{"formula": "tetragonal sodium tetrahydroaluminate", "case": "neutral vacant H site, 60 atoms per supercell", "xc": "TASK", "net magnetic moment of the simulation cell (spin only) [μB]": 1, "largest local spin magnetic moment μ_spin [μB]": 0.198}
{"formula": "AgAuYCa (110) surface", "sg": "F-43m, No. 216", "case": "5.0 Å slab", "xc": "r2SCAN meta-GGA", "work function φ [eV]": 2.9}
{"formula": "neptunium monosulfide (NpS)", "sg": "Pm-3m, No. 221", "case": "neutral vacant S site, neptunium-rich, 32 atoms/cell", "xc": "SevenNet-l3i5 (machine-learned potential)", "energy of formation [eV]": 0.9}
{"formula": "WTa₈", "sg": "I4/mmm, No. 139", "case": "neutral vacant Ta site (8-fold site), 27 atoms per supercell", "xc": "r2SCAN meta-GGA", "near-Fermi-level density of states (DOS, window half-width ≈ 0.4 eV) [states/eV per atom]": 1.136}